Calculations on a proton bound to O at the head-to-tail 90° domain wall on (011) in polar orthorhombic (Pca21) Hf0.5Zr0.5O2 (a twin that exchanges b and c, by the operation (a,c,b), cations ordered in planes that alternate along a, charge +1, defect at (0.25, 0.75, 0.75) of the non-polar parent's cell, 3-fold O site, one defect per 75 Å² of wall) with PBEsol on r²SCAN+rVV10 geometries (remark: not checked against measurements; the periodic cell distorts the wall's potential step; the wall slides freely from some places; the wall is held partway through a step, so it depends on the defects' spacing; uncorrected for its images' field, which can attract the wall) yield a defect–wall interaction energy, with attraction counted as positive of 0.278 eV.
Calculations on Si on the Hf sublattice at the 180° domain boundary on (010) in polar orthorhombic HfO2 (Pca2_1, No. 29) (tetragonal-preserving, in-register wall, +1% biaxial strain normal to the polar direction, q=0, defect at (0, 0, 0) in non-polar parent coordinates, wall area per defect 53 Å²) with LDA on r²SCAN+rVV10 geometries (remark: not checked against measurements; the wall slides freely from some places; the wall is held partway through a step, so it depends on the defects' spacing) yield a defect–wall interaction energy, with attraction counted as positive of 0.818 eV.